First-principles data

LDA gives the orthorhombic PtAg (0 1 0) surface [Pmmn, orthorhombic] (film thickness 11.8 Å) (remark: doubtful: the cells may differ in a second way, such as a distortion that only some of them made, so their differences needn't come from the stated change) a density of states within about 0.2 eV of the Fermi energy of 0.583 states/eV per atom.
vdW-DF-C09 predicts that the trigonal BaLaNi₂As₂ (112̄0) surface [P3̄m1, trigonal] (film thickness 6.2 Å) has a density of states within about 0.2 eV of the Fermi energy of 1.135 states/eV per atom.
SevenNet-l3i5 (machine-learned potential) predicts that V_{Se}⁰ in orthorhombic Rb₂CoSe₂ [Ibam, orthorhombic] (30-atom cell, chemical potentials of the pure elements) (remark: not the ground state) has a formation enthalpy of 1.7 eV.
PBEsol predicts that the tetragonal MoRh₄Pt₄ (1 1 0) surface [I4/mmm, tetragonal] (film thickness 11.5 Å) has an electron work function of 5.2 eV.
PBEsol predicts that tetragonal TiRuRhZn [P4mm, tetragonal] has a density of states within about 0.4 eV of the Fermi energy of 0.544 states/eV per atom.
HSE06 predicts that V_{Cu}⁰ (10-fold site) in triclinic Co₃Cu₃Al₈ [P1̄, triclinic] (supercell size: 28 atoms) has a density of states within about 0.4 eV of the Fermi energy of 0.248 states/eV per atom.
PBEsol predicts that the tetragonal ErFe₂Si₂ (1 0 0) surface [I4/mmm, tetragonal] (film thickness 3.9 Å) (remark: doubtful) has a density of states within about 0.2 eV of the Fermi energy of 2.068 states/eV per atom.
r2SCAN gives the hexagonal IrAl₆Si₂ (101̄0) surface [P6̄2m, hexagonal] (film thickness 11.5 Å) a ⟨dNN⟩ of 2.496 Å, a slab thickness d between the centres of the outermost atoms of 9.812 Å and a min. internuclear distance of 2.426 Å.